First-principles data

Al3P2As (P3m1)
functional: revPBE+D3(BJ)
lowest optical phonon at the zone centre (negative if imaginary): 74.76 cm⁻¹

YN (P-6m2)
functional: DFT-PBEsol
energy relative to the rocksalt structure: 473.0 meV/atom

Ge5SiN8 (Pm), +1.2% shear strain between [010] and [001]
functional: CHGNet 0.3.0 (machine-learned potential)
energy relative to the unstrained cell: 0.156 meV/atom
shear stress: 0.354 GPa

ordered Sb$_{0.5}$P$_{1.5}$Al (P3m1)
functional: DFT-PBEsol
density: 3.193 g/cm³
mean distance to the nearest neighbour: 2.404 Å
lattice constant a: 3.871 Å
lattice constant c: 10.77 Å
mean distance from the Sb site to its 4 nearest neighbours: 2.748 Å